First-principles data

* AgAlOSe (Pmm2), at 1.5 GPa: revPBE+D3(BJ) (remark: doubtful) DOS within ~0.2 eV of EF 0.299 states/eV per atom
* half-Heusler CoMnSb (F-43m): DFT (PBEsol) DOS within ~0.2 eV of EF 0.530 states/eV per atom, mean Fermi speed 3.613 10⁵ m/s, spin polarization near the Fermi level 96.56 %, arithmetic mean of the Voigt and Reuss shear moduli 61.00 GPa, modulus of elasticity (Hill average) 159.7 GPa, c11 223.9 GPa
* Mo1 W1 (Cmmm), -1% (010) biaxial strain: DFT (r2SCAN) DOS within ~0.2 eV of EF 0.471 states/eV per atom, mean Fermi speed 8.073 10⁵ m/s, strain energy 5.011 meV per atom, average in-plane stress (tensile positive) -5.260 GPa
* SbO2 (I41/amd): DFT (r2SCAN) DOS within ~0.2 eV of EF 0.221 states/eV per atom